Calculated properties

r2SCAN gives C14 HfCr2 a mass per unit volume of 10.44 g/cm³, an energy relative to the most stable decomposition products of 107 meV per atom, an atomisation energy per atom of 4.34 eV per atom and a total DOS at the Fermi energy of 0.57 per eV per atom. Experiment gives HfCr2 (P63/mmc) a density of 10.2 g/cm³ (C14).